Simulation summary

monoclinic NiPdSi2(1 0 0) [P2_1] (film thickness 9.0 Å) was studied in DFT (PBE), where its density of states within about 0.2 eV of the Fermi level equals 0.341 states/eV per atom. orthorhombic NbTiO4(1 0 0) [Cmmm] (film thickness 9.9 Å) was studied in DFT (PBEsol), where its density of states within about 0.2 eV of the Fermi level equals 0.435 states/eV per atom. The (001) surface of C54 TiSi2 [Fddd] (6.4 Å film) was studied in DFT (PBE), where its density of states within about 0.2 eV of the Fermi level equals 0.924 states/eV per atom. Within optB86b-vdW, the (110) surface of Ru [Fm-3m] (5.3 Å film) is found to have a density of states within about 0.2 eV of the Fermi level of 1.374 states/eV per atom. A (1 1 0)-oriented surface of cubic MoC (molybdenum monocarbide) [F-43m] (film thickness 11.5 Å) was studied in DFT (PBE), where its density of states within about 0.2 eV of the Fermi level equals 0.538 states/eV per atom. The (010) surface of VPtNi [Imm2] (7.3 Å film) was studied in DFT (PBE), where its density of states within about 0.2 eV of the Fermi level equals 1.319 states/eV per atom. hexagonal MoNbN2 [P-6m2] was studied in DFT (r2SCAN), where its density of states within about 0.2 eV of the Fermi level equals 0.437 states/eV per atom. cubic CoMoSi(1 1 0) [F-43m] (film thickness 5.9 Å) was studied in DFT (PBE), where its density of states within about 0.2 eV of the Fermi level equals 0.622 states/eV per atom. Within DFT (PBEsol), monoclinic ordered CoGe0.5Si0.5 [C2/m] is found to have a density of states within about 0.2 eV of the Fermi level of 0.504 states/eV per atom. Within MS2, orthorhombic GeSi4C(0 1 0) [Imm2] (film thickness 7.3 Å) is found to have a density of states within about 0.2 eV of the Fermi level of 0.160 states/eV per atom. A (1 1 1)-oriented surface of vacancy-ordered double perovskite caesium hexachloromolybdate(IV) [Fm-3m] (film thickness 6.1 Å) was studied in DFT (PBE), where its density of states within about 0.2 eV of the Fermi level equals 0.801 states/eV per atom, its spin polarisation near the Fermi level equals 100 % and its largest spin moment on one atom equals 1.339 μB. Within DFT (PBE), tetragonal VZrSi [P4/nmm] is found to have a density of states within about 0.2 eV of the Fermi level of 0.501 states/eV per atom. orthorhombic TiSi (titanium monosilicide) [Cmmm] was studied in DFT (PBEsol), where its density of states within about 0.2 eV of the Fermi level equals 0.537 states/eV per atom. Within DFT-LDA, the (11-20) surface of CoZnOS [P3m1] (3.4 Å film) is found to have a density of states within about 0.2 eV of the Fermi level of 0.989 states/eV per atom, a spin polarisation near the Fermi level of -67.09 % and a largest spin moment on one atom of 2.198 μB. Within rev-vdW-DF2, a sheet of TaMoS4 [C2/m] (1 layer) is found to have a density of states within about 0.2 eV of the Fermi level of 0.456 states/eV per atom. Within SCC-DFTB (tight binding), the (111) surface of Ag [Fm-3m] (21.1 Å film) is found to have a density of states within about 0.2 eV of the Fermi level of 0.334 states/eV per atom.